Simulation summary

monoclinic CsSc(SH)4 (C2/m) by HSE06 → computed band gap 2.80 eV
rhombohedral Li4MgP2 (R3m) by LAK → ΔHf -0.78 eV per atom
NaHg2O2I (P6222) by r2SCAN, of the electrons alone → optical index n 2.229, n_max − n_min 0.192
monoclinic BaCrVF7 (C2) by r2SCAN → largest atom-resolved magnetic moment 2.47 μB, saturation magnetic polarisation Js 0.00 T, ferromagnetic stabilization energy relative to the lowest competing magnetic order -2 meV per magnetic atom